Computed values

SrCaVO3 (P2/m, #10), 1/1 superlattice by GGA-PBEsol (remark: not the ground state) → total magnetic moment per atom 0.47 μB/atom
K2CAs2 (C2/m, #12) by r²SCAN → cell volume per atom 31.4 Å³ per atom
LiNbO3-type zinc metatitanate by WC (remark: doubtful: it includes the strain energy of another functional's geometry) → formation energy per atom -2.56 eV per atom [lab value: ZnTiO3 (R-3): formation enthalpy -309.1 kcal/mol (298 K)]
dicobalt carbide (Pnnm, #58) by HSE → formation energy per atom 0.60 eV per atom [lab value: formation enthalpy 0.0577 eV/atom (298 K)]